First-principles data

crystal & symmetry & case & functional & relative energy vs. R3 ordering [meV/atom] \\
\hline
rhombohedral Ga3ScO6 & R-3, #148 & R-3 order with 29% unlike pairs & GFN1-xTB (tight binding) & 81.60 \\